Compound; Symmetry; System; Functional; Remark; Result
a-HfO2 with an areal F density of 6.7 atoms nm⁻²; -; "band of the antisymmetric Hf-O stretch of O bonded to three Hf (mixed with the Hf-F stretch of F bonded to Hf; one mode per cell), 1.2 nm² cell"; PBEsol; "not checked against measurements; one small patch, and a learned potential made the glass"; IR intensity per cell with the field normal to the surface 3.2 km/mol
TiSi; Pnma; vacancy-mediated migration of zinc, on Si's site, paired with a vacancy of Si, axes b < c < a; PBEsol on r2SCAN geometries; not checked against measurements; solute–vacancy binding energy (positive = attractive) -0.04 eV